Calculations on Ti3WPd2 in Cmmm with PET-MAD-S 1.6 (machine-learned potential) yield an average volume per atom of 16 Å^3/atom.

With PBEsol, we obtain for SrCa2F6 in P-31m (+1.6% (0001) biaxial strain) a frequency of the lowest Γ-point optical mode (negative values denote imaginary frequencies) of 66.99 cm^-1.